DFT results

- corundum (Al2O3), point defect Pt_i, net magnetization 0 μB (q = +2), 1 μB (q = +1): DD-r2SCAN (remark: such barriers missed their lab check, and real ones can be far lower) Marcus capture barrier (electron capture at charge +2) 1.32 eV, classical capture barrier from the configuration-coordinate curves (hole capture at charge +1) 1.50 eV, Marcus capture barrier (hole capture at charge +1) 0.88 eV
- hexagonal La2O3 (space group P-3m1), C on La's site, net spin 1 μB at charge -2 and 2 μB at charge -3, in a metastable form at charge -3: HISS (remark: it has rearranged away from the named sites; one charge is never the lowest (negative U); the same atoms are lower as another defect; from an extrapolated curve; such barriers missed their lab check, and real ones can be far lower) Marcus capture barrier (electron capture at charge -2) 0.12 eV